| Compound | System | Method | Remark | Result |
|---|---|---|---|---|
| HCHO* → HCO* + H* on Ir(111) with 1.9 hfac ligands per nm² preadsorbed | 1.61 nm² cell, hfac: hexafluoroacetylacetonate | harmonic transition-state theory on RPBE//rev-vdW-DF2 | any barrier to entering the layer is left out; the saddle is mainly another motion than the bond's breaking | log10 of the reaction probability per collision from the gas (300 °C, if the layer doesn't block it) -9.5 |
| the reaction NbBr5* → NbBr4* + Br* on Si-terminated NbSi2(10-12) precovered with 6.5 Br per nm² | 1.53 nm² cell | harmonic transition-state theory on r2SCAN+rVV10//rev-vdW-DF2 | the same calculation in rev-vdW-DF2 missed its lab check on clean surfaces' barriers; the surface itself rearranges; the barrier may be far too high, as the top wasn't joined to the reactant; any barrier to entering the layer is left out; no saddle, as the path falls straight to the products; may be too fast, as any rise to the separated fragments isn't counted | log10 of the reaction probability per collision from the gas (300 °C, if the layer doesn't block it) -3.7 |
| TiSi2(111) surface reaction Si2Cl6* → SiCl2SiCl3* + Cl* (C54 structure, Si-terminated slab, 13.2 at./nm² of preadsorbed F) | 1.36 nm² cell | harmonic transition-state theory on optB88-vdW//rev-vdW-DF2 | the same calculation in rev-vdW-DF2 missed its lab check on clean surfaces' barriers; the layer has a lower arrangement that the search missed; the surface itself rearranges; counts from the reactant's rearranged layer; the top may be too high, as its layer is in a higher form than the reactant's; the search may have missed a lower arrangement of the layer; may include a further rebuilding of the surface; the layer is metastable; the barrier may be too low, as DFT didn't follow the whole path; may be too fast, as any rise to the separated fragments isn't counted | log10 of the reaction probability per collision from the gas (300 °C, if the layer doesn't block it) -9.4 |
| reaction Cu(hfac)2* → Cu(CF3C(O)CC(CF3)O)(hfac)* + H* on Al-terminated θ-CuAl2(001) precovered with 2.7 C2H5 per nm² | 1.83 nm² cell, hfac: hexafluoroacetylacetonate | harmonic transition-state theory on optB88-vdW//rev-vdW-DF2 | the same calculation in rev-vdW-DF2 missed its lab check on clean surfaces' barriers; the surface itself rearranges; a lower path, on which other bonds change too, may exist; may be too fast, as any rise to the separated fragments isn't counted; further bonds break past the saddle | log10 of the reaction probability per collision from the gas (300 °C, if the layer doesn't block it) 0.0 |
| reaction Ni(dmap)2* → Ni(dmap)* + dmap* on Al/Ni-terminated NiAl(110) precovered with 1.8 CH3CH(CH2)CH3 per nm² | 1.64 nm² cell, dmap: 1-dimethylamino-2-propoxide | harmonic transition-state theory on rev-vdW-DF2 | this method missed its lab check on clean surfaces' barriers; the path may rise further; any barrier to entering the layer is left out; only an estimate, as no saddle converged; may be too fast, as any rise to the separated fragments isn't counted; DFT didn't follow the whole path | log10 of the reaction probability per collision from the gas (300 °C, if the layer doesn't block it) 0.0 |
| ScBr3* dissociation to ScBr2* and Br* on the Al/Sc-terminated Al3Sc(111) surface at a preadsorbed CH3 coverage of 8.6 nm⁻² | 1.16 nm² cell | harmonic transition-state theory on rev-vdW-DF2 | this method missed its lab check on clean surfaces' barriers; the barrier may be too high, as the path starts above the reactants' lowest state; the saddle has no imaginary mode on a rigid slab; may be too fast, as any rise to the separated fragments isn't counted | log10 of the reaction probability per collision from the gas (300 °C, if the layer doesn't block it) -8.6 |
| the reaction MoF5* → MoF4* + F* on Mo(110) precovered with 10.7 H per nm² | 1.12 nm² cell | harmonic transition-state theory on rev-vdW-DF2 | this method missed its lab check on clean surfaces' barriers; may be too fast, as any rise to the separated fragments isn't counted | log10 of the reaction probability per collision from the gas (300 °C, if the layer doesn't block it) 0.0 |
| elementary step Al(CH3)3* → Al(CH3)2* + CH3* over the Al termination of Al3Ti(110) in the presence of preadsorbed bromine (8.6 atoms/nm²) | 1.4 nm² cell | harmonic transition-state theory on r2SCAN+rVV10//rev-vdW-DF2 | the same calculation in rev-vdW-DF2 missed its lab check on clean surfaces' barriers; the layer has a lower arrangement that the search missed; the surface itself rearranges; counts from the reactant's rearranged layer; the top may be too high, as its layer is in a higher form than the reactant's; may include a further rebuilding of the surface; any barrier to entering the layer is left out | log10 of the reaction probability per collision from the gas (300 °C, if the layer doesn't block it) -9.0 |
| the reaction Ru(CO)4* → Ru(CO)3* + CO* on Ru/Si-terminated CsCl-type RuSi(110) precovered with 14.4 Si per nm² | 0.97 nm² cell | harmonic transition-state theory on optB88-vdW//rev-vdW-DF2 | the same calculation in rev-vdW-DF2 missed its lab check on clean surfaces' barriers; may be too fast, as any rise to the separated fragments isn't counted | log10 of the reaction probability per collision from the gas (300 °C) 0.0 |
| reaction AlH3(N(CH3)3)* → AlH3* + N(CH3)3* on Al-terminated RuAl(100) precovered with 13.0 F per nm² | 1.07 nm² cell | harmonic transition-state theory on RPBE//rev-vdW-DF2 | the surface itself rearranges; the layer rearranges into a higher form than its reference, and a lower one may exist; only an estimate, as no saddle converged; may be too fast, as any rise to the separated fragments isn't counted | log10 of the reaction probability per collision from the gas (300 °C, if the layer doesn't block it) -11.0 |
| reaction Ni(iPr-amd)2* → Ni(CH3CH(CH3)NC(CH2)NCH(CH3)CH3)(iPr-amd)* + H* on Ni/Si-terminated NiSi(111) precovered with 1.3 N(CH3)2 per nm² | 1.54 nm² cell, iPr-amd: N,N'-diisopropylacetamidinate | harmonic transition-state theory on optB88-vdW//rev-vdW-DF2 | the same calculation in rev-vdW-DF2 missed its lab check on clean surfaces' barriers; may be too fast, as any rise to the separated fragments isn't counted | log10 of the reaction probability per collision from the gas (300 °C, if the layer doesn't block it) 0.0 |
| surface reaction Rh(acac)3(ads) → Rh(acac)2(ads) + acac(ads) on Rh(211) at an initial O coverage of 5.6 nm⁻² | 1.78 nm² cell, acac: acetylacetonate | harmonic transition-state theory on RPBE//rev-vdW-DF2 | any barrier to entering the layer is left out; DFT didn't follow the whole path; may be too fast, as any rise to the separated fragments isn't counted | log10 of the reaction probability per collision from the gas (300 °C, if the layer doesn't block it) -27.5 |
| reaction Co(tmeda)Cl2* → Co(tmeda)Cl* + Cl* on Co/Si-terminated CoSi(100) precovered with 3.8 I per nm² | 1.56 nm² cell, tmeda: tetramethylethylenediamine | harmonic transition-state theory on RPBE//rev-vdW-DF2 | the search may have missed a lower arrangement of the layer; any barrier to entering the layer is left out; may be too fast, as any rise to the separated fragments isn't counted | log10 of the reaction probability per collision from the gas (300 °C, if the layer doesn't block it) -13.7 |
| reaction SiH3Cl* → SiH3* + Cl* on Ni-terminated δ-Ni2Si(100) (axes b < a < c) precovered with 2.9 PF3 per nm² | 1.05 nm² cell | harmonic transition-state theory on rev-vdW-DF2 | this method missed its lab check on clean surfaces' barriers; the barrier may be too high, as the path starts above the reactants' lowest state; the layer rearranges into a higher form than its reference, and a lower one may exist | log10 of the reaction probability per collision from the gas (300 °C, if the layer doesn't block it) 0.0 |
| reaction Ru(MeCp)2* → Ru(cyclo[C(CH2)CHCHCHCH])(MeCp)* + H* on Ru(0001) precovered with 7.5 CO per nm² | 1.59 nm² cell | harmonic transition-state theory on r2SCAN+rVV10//rev-vdW-DF2 | the same calculation in rev-vdW-DF2 missed its lab check on clean surfaces' barriers; any barrier to entering the layer is left out; may be too fast, as any rise to the separated fragments isn't counted | log10 of the reaction probability per collision from the gas (300 °C, if the layer doesn't block it) 0.0 |
| reaction Co(tmeda)Cl2* → Co(tmeda)Cl* + Cl* on Si-terminated CoSi2(111) precovered with 5.4 CH3 per nm² | 1.49 nm² cell, tmeda: tetramethylethylenediamine | harmonic transition-state theory on optB88-vdW//rev-vdW-DF2 | the same calculation in rev-vdW-DF2 missed its lab check on clean surfaces' barriers; the surface itself rearranges; the barrier may be too low, as DFT didn't follow the whole path; any barrier to entering the layer is left out; may be too fast, as any rise to the separated fragments isn't counted | log10 of the reaction probability per collision from the gas (300 °C, if the layer doesn't block it) 0.0 |
| SiH2Cl2* dissociation into SiHCl2* and H* on the Si-terminated (112) surface of tetragonal WSi2 with 8.0 preadsorbed Cl atoms per nm² | 1.24 nm² cell | harmonic transition-state theory on rev-vdW-DF2 | this method missed its lab check on clean surfaces' barriers; the layer has a lower arrangement that the search missed; the surface itself rearranges; counts from the reactant's rearranged layer; the top may be too high, as its layer is in a higher form than the reactant's; may include a further rebuilding of the surface | log10 of the reaction probability per collision from the gas (300 °C, if the layer doesn't block it) -20.1 |
| the reaction SiH2Cl2* → SiH2Cl* + Cl* on Si-terminated TaSi2(10-12) precovered with 6.5 I per nm² | 1.53 nm² cell | harmonic transition-state theory on optB88-vdW//rev-vdW-DF2 | the same calculation in rev-vdW-DF2 missed its lab check on clean surfaces' barriers; the layer rearranges into a higher form than its reference, and a lower one may exist; the search may have missed a lower arrangement of the layer | log10 of the reaction probability per collision from the gas (300 °C, if the layer doesn't block it) -19.4 |
| the reaction Si3H8* → SiH3SiH2SiH2* + H* on Si-terminated Mo3Si(110) precovered with 17.0 O per nm² | 1.35 nm² cell | harmonic transition-state theory on rev-vdW-DF2 | this method missed its lab check on clean surfaces' barriers; the layer has a lower arrangement that the search missed; the surface itself rearranges; counts from the reactant's rearranged layer; the top may be too high, as its layer is in a higher form than the reactant's; the search may have missed a lower arrangement of the layer; may include a further rebuilding of the surface; a lower path, on which other bonds change too, may exist | log10 of the reaction probability per collision from the gas (300 °C, if the layer doesn't block it) -9.4 |
| elementary step Al(CH3)2Cl* → Al(CH3)Cl* + CH3* on RhAl(110) (Al/Rh termination) precovered with 11.9 F per nm² | 1.01 nm² cell | harmonic transition-state theory on optB88-vdW//rev-vdW-DF2 | the same calculation in rev-vdW-DF2 missed its lab check on clean surfaces' barriers; the layer has a lower arrangement that the search missed; the saddle has no imaginary mode on a rigid slab; the surface itself rearranges; the layer rearranges into a higher form than its reference, and a lower one may exist; may include a further rebuilding of the surface; any barrier to entering the layer is left out; may be too fast, as any rise to the separated fragments isn't counted | log10 of the reaction probability per collision from the gas (300 °C, if the layer doesn't block it) 0.0 |
| the reaction SiH3N(CH3)2* → SiH2N(CH3)2* + H* on Si-terminated IrSi(011) (axes b < a < c) precovered with 3.8 PF3 per nm² | 1.57 nm² cell | harmonic transition-state theory on r2SCAN+rVV10//rev-vdW-DF2 | the same calculation in rev-vdW-DF2 missed its lab check on clean surfaces' barriers; the layer rearranges into a higher form than its reference, and a lower one may exist; any barrier to entering the layer is left out; may be too fast, as any rise to the separated fragments isn't counted | log10 of the reaction probability per collision from the gas (300 °C, if the layer doesn't block it) -2.7 |
| the reaction Al(CH3)2Cl* → Al(CH3)2* + Cl* on Al-terminated Al3Ta(110) precovered with 8.6 C per nm² | 1.4 nm² cell | harmonic transition-state theory on rev-vdW-DF2 | this method missed its lab check on clean surfaces' barriers; the layer has a lower arrangement that the search missed; the surface itself rearranges; may include a further rebuilding of the surface; further bonds break past the saddle | log10 of the reaction probability per collision from the gas (300 °C, if the layer doesn't block it) 0.0 |